Calculated properties

With PBE, we obtain for I₂NbSe₁₆Ta₃ (F222) (remark: doubtful: it includes the strain energy of another functional's geometry) a formation energy of -0.55 eV atom⁻¹.
When MoN (phase not stated) is measured, the formation enthalpy is -70 kJ/mol. Calculations on MoN (I4/mmm) with PBEsol yield a formation energy of -0.28 eV atom⁻¹.
With MACE-MPA-0 (machine-learned potential), we obtain for a freestanding sheet of Ga₃SSeTe a formation energy of -0.54 eV atom⁻¹.
Calculations on HfS₄Zr (P2/m) with PET-OMAD-S+D3(BJ) (machine-learned potential) yield a formation energy of -1.71 eV atom⁻¹.
With LDA, we obtain for Cu₂S₂Se₂W (Fmm2) (remark: doubtful: it includes the strain energy of another functional's geometry) a formation energy of -0.39 eV atom⁻¹.
With r2SCAN, we obtain for NiAgIn (P3m1) a formation energy of 0.02 eV atom⁻¹.
With PBE+D3(BJ), we obtain for a freestanding sheet of BiSbSeTe₂ (P2/m) (1 layer) a formation energy of -0.16 eV atom⁻¹.
As measured, InP (F-43m) has a formation enthalpy of -88.7 kJ/mol (298 K). With PBE, we obtain for zinc-blende InP (F4̄3m) a formation energy of -0.23 eV atom⁻¹.
Calculations on Cd₆SeTe₅ (Cm) with PBEsol yield a formation energy of -0.40 eV atom⁻¹.
Calculations on HfO₆RuSr₂ (I4/m) with LDA (remark: doubtful: it includes the strain energy of another functional's geometry) yield a formation energy of -2.97 eV atom⁻¹.
Calculations on CHfN₃Zr₃ (I4mm) with PBE (remark: doubtful: it includes the strain energy of another functional's geometry) yield a formation energy of -1.58 eV atom⁻¹.
Calculations on cubic CTi₂ with PBEsol (remark: doubtful: it includes the strain energy of another functional's geometry) yield a formation energy of -0.71 eV atom⁻¹.
Calculations on CdHgS₂ (P3m1) with PBE+D3(BJ) yield a formation energy of -0.50 eV atom⁻¹.
With LDA, we obtain for Hf₂O₈SnZr (I4̄2m) (remark: doubtful: it includes the strain energy of another functional's geometry) a formation energy of -3.38 eV atom⁻¹.
Calculations on Rb2TeBr6 (Fm-3m) with LDA yield a formation energy of -1.34 eV atom⁻¹.
With AM05, we obtain for MoRu₃Si₄ (P6̄m2) (remark: doubtful: it includes the strain energy of another functional's geometry) a formation energy of -0.54 eV atom⁻¹.
Calculations on GeHfSiO6 (P2) with PBE yield a formation energy of -2.55 eV atom⁻¹.
Calculations on N₈NbO₈SbTa₆ (P1) with PBE yield a formation energy of -1.68 eV atom⁻¹.
Calculations on a freestanding sheet of O₄Sn₃Zn (Pmm2) (1 layer) with MACE-MPA-0+D3(BJ) (machine-learned potential) yield a formation energy of -1.27 eV atom⁻¹.
Calculations on Ge₂N₂O (Cmc2₁) with PBE yield a formation energy of -0.51 eV atom⁻¹.
With MACE-MPA-0 (machine-learned potential), we obtain for Ge₂S₅Sb₂ (Cm) a formation energy of -0.20 eV atom⁻¹.
With LDA, we obtain for a freestanding sheet of Ge₂Sb₂Se₅ (P3̄m1) (1 layer) (remark: doubtful: it includes the strain energy of another functional's geometry) a formation energy of -0.22 eV atom⁻¹.
With PBE+D3, we obtain for AsGa₅In₃P₆Sb (Cm) (remark: doubtful: it includes the strain energy of another functional's geometry) a formation energy of -0.29 eV atom⁻¹.
Calculations on orthorhombic B₂Mo₂Ni with PBE (remark: doubtful: it includes the strain energy of another functional's geometry) yield a formation energy of -0.47 eV atom⁻¹.